Task: estimate the optB88-vdW//rev-vdW-DF2 result for Cp adsorbed on Co/Si-terminated CoSi(100) precovered with 15.4 Si per nm² (1.17 nm² surface supercell) (remark: the same calculation in rev-vdW-DF2 missed its lab check on clean surfaces).
Answer: formation energy w.r.t. CH4(g) + H2(g) 4.40 eV and ΔE_ads relative to the clean surface (positive = weaker adsorption) -0.38 eV

Task: estimate the r2SCAN meta-GGA result for a Ga atom (bonded to 5 O; 3.50 Å from the defect) at an O vacancy with one H 3.0 Å away (charge -1; as H on metal; the missing O was bonded to 3 Ga; the metals nearest to the vacant site are Ga at 1.0 Å, Ga at 1.8 Å, Ga at 2.5 Å, Ga at 3.0 Å and Ga at 3.2 Å) in amorphous Ga2O3 (a-Ga2O3) (remark: such values missed their lab check; a learned potential made the glass; metals trap two of the electrons; includes a lasting rearrangement of the glass).
Answer: C_Q (e²qQ/h) of ⁷¹Ga -21.2 MHz and EFG asymmetry parameter η 0.88